1. intermediate in the aqueous oxidation of the Si-H bond of Si(OSiH3)2(SiH3)-H (a cluster model of silicon's native oxide) by H2O2 with HF, 3 further explicit waters, etchant at 1 mol/L, its parts already together, multistep oxidation; at this point: adduct: ωB97M-V/SMD//B3LYP-D4 Wiberg bond index of the Si–H bond to the leaving group 0.83, partial charge on the central Si from IAO population analysis 1.19 e, q_IAO(leaving H) -0.21 e
2. rutile GeO2 (P42/mnm), As on Ge's site next to Ga on Ge's site, charge 0, atom: O with 1 As at 1.80 Å, 1 Ge at 1.92 Å and 1 Ga at 1.97 Å, 1.8 Å from the defect: r²SCAN O Bader charge q (ground state) -1.24 e, Δq_Bader(O) relative to the pristine bulk 0.05 e
3. monoclinic HfO2 (P21/c), C–vacancy defect pair (C_O–V_O), O sites: CN = 4 to Hf, d_avg = 2.20 Å, and CN = 3 to Hf, d_avg = 2.08 Å, M = 1 μB (q = +1), 0 μB (q = 0): DD-r2SCAN (remark: one charge is never the lowest (negative U); such values missed their lab check) vertical emission energy for radiative electron capture at charge state +1 2.65 eV, Franck-Condon photoionization energy for electron release from charge 0 4.78 eV
4. amorphous HfSiO4, reaction Hf-O + HBr → Hf-Br + H-O of one molecule with one Hf-O bond, at one 2.11 Å bond picked as typical, with the attacked Hf bonded to 6 O, and the leaving O to 1 Si and 2 Hf at angles of 92° and 135° to the bond, at the transition state: r2SCAN+rVV10 (remark: a learned potential made the glass; the attacked bond doesn't fully break) imaginary-mode wavenumber with the rest of the host held rigid 92 cm⁻¹, r(Hf_attacked–O_leaving) 2.15 Å, Hf(attacked)–Br(molecule) distance 3.29 Å, separation of the migrating hydrogen from the molecule-derived bromine 1.44 Å, O(leaving)–H(transferred) distance 1.78 Å
5. interstitial N2 in amorphous Ga-Zn-O (Ga:Zn = 2:1), EF at the CBM, relative to N2 gas: HSE06 (relaxed in HSE06) (remark: a learned potential made the glass; not checked against measurements; without dispersion) standard deviation of the formation energy across sites adjacent to voids in charge state 0 0.36 eV
6. 3C-CSi, interstitial N, 3C, q = -1, C1 defect symmetry: PBEsol at r2SCAN's lattice nitrogen–carbon bond distance in the defect center 1.420 Å
7. wurtzite AlN (P63mc), S–Zr defect pair (S_N–Zr_Al), charge -1, spin 1/2, about C1 symmetry, nucleus: Al with 3 N at 1.85 to 1.87 Å and 1 S at 2.18 Å, 3.77 Å from the atom with the most spin: HSE06 (remark: the ground state is unsure; the isotropic part lacks core polarization) aluminum-27 A-tensor principal value closest to zero 18.5 MHz, intermediate-magnitude principal value of the ²⁷Al hyperfine tensor 19.0 MHz, largest-magnitude principal value of the ²⁷Al hyperfine tensor 24.7 MHz
8. SiO2 on Si(110), added O atom (bonded to 2 Si at 1.62 Å with an angle of 136°; 0.3 Å into the Si from the interface) at interstitial O (charge 0; 0.3 Å into the Si from the interface) in a stack: r2SCAN ΔSCF on HSE06 geometries (remark: atoms' shifts narrowly missed their lab check; one small model of the interface; includes this model's interface dipole) O 1s chemical shift from the average binding energy in the bulk-like region of the amorphous SiO2 in the absence of the defect -1.21 eV
9. B2Ta (P6/mmm), chlorine trapped by the tantalum vacancy, Cl coordination: 10 B + 2 Ta, incl. E_f of the Ta vacancy, μ_Cl from Cl2(g), μ_Ta from elemental Ta: RPBE on rescaled r2SCAN geometries (remark: not checked against measurements; the real crystal is probably full of vacancies, unlike this ideal one) solution energy E_sol excluding zero-point energy 6.83 eV, solution energy including r2SCAN zero-point energy 6.87 eV
10. O_i in amorphous InGaZnO4, at a site where it rests at charge 0 as a peroxide ion, with O bonded to Ga at 1.94 Å, Ga at 2.32 Å, and O bonded to Ga at 1.89 Å, Zn at 2.27 Å, Zn at 2.36 Å: HSE06 (relaxed in HSE06) (remark: a learned potential made the glass; not checked against measurements, and a related check on crystals missed; one site in one model) (-1/-2) level relative to the valence band maximum 0.85 eV
11. amorphous Ga-Zn oxide (Ga:Zn = 5:1), O atom (bonded to 2 Ga and 1 Zn; 3.75 Å from the defect) at an O vacancy holding one H (charge -1; as H on metal; the missing O was bonded to 3 Ga; nearest metals Ga at 1.6 Å, Ga at 1.7 Å, Ga at 2.1 Å, Ga at 3.2 Å and Ga at 3.6 Å): r²SCAN (remark: such values missed their lab check; a learned potential made the glass; metals trap two of the electrons) ¹⁷O NMR quadrupolar coupling parameter C_Q 4.48 MHz, EFG asymmetry parameter η 0.31
12. aqueous SiF3-OSi(OH)F2 + HF2⁻ reaction (Si–O cleavage, SiO2 cluster model), 3 additional explicit water molecules, 1 M etchant, associative mechanism: ωB97M-V/SMD//B3LYP-D4 (remark: this method missed its lab check) Gibbs free energy of the first intermediate (adduct) relative to the separated reactants at 25 °C -48.0 kJ mol⁻¹